- Ta2NbN3 in R32, rhombohedral: GGA-PBE mixing enthalpy with respect to P-6m2 TaN and P-6m2 NbN -3.232 meV atom⁻¹
- TaNb2N3 in R32, rhombohedral: PET-OMAD-S (machine-learned potential) mixing enthalpy with respect to P-6m2 TaN and P-6m2 NbN -3.532 meV atom⁻¹